First-principles data

[r2SCAN+rVV10] freestanding (011)-oriented ZrO2 thin film 6 cation layers thick, cut from the ferroelectric orthorhombic Pca2_1 phase, polar axis c, 1×2 cell, with 1 × (O²⁻ added on the positive face and O²⁻ taken off on the negative face) per 76 Å² cell (remark: the same calculation in HSE06 missed its lab check; the k-mesh can miss a band edge): ionisation energy (from the bulk band edge, polarization's positive face) = 6.38 eV, ionisation energy (from the bulk band edge, polarization's negative face) = 6.08 eV
[r2SCAN+rVV10] unsupported (100) nanosheet comprising 12 cationic layers of antipolar Pbca-HfO2, indexed on a 10.0 × 5.2 × 5.0 Å cell, bare (remark: not checked against measurements; the k-mesh can miss a band edge): ionisation energy (mean of both faces) = 7.45 eV, electron affinity (mean of both faces) = 3.12 eV, theoretical band gap (counting any surface states) = 4.32 eV